Simulation summary

The complex formed by substitutional Zr on the Ge site and a Ge vacancy defect in rutile germanium(IV) oxide [No. 136] (at the energy minimum of the migration path) was studied in hybrid DFT (HSE06) (remark: a rival form or path lies close; not checked against measurements), where its lowest principal value of the elastic dipole (positive if it expands the crystal) (charge -4, Fermi level at the valence band top) equals 22.2 eV, its middle principal value of the elastic dipole (positive if it expands the crystal) (charge -4, Fermi level at the valence band top) equals 34.2 eV and its highest principal value of the elastic dipole (positive if it expands the crystal) (charge -4, Fermi level at the valence band top) equals 37.2 eV.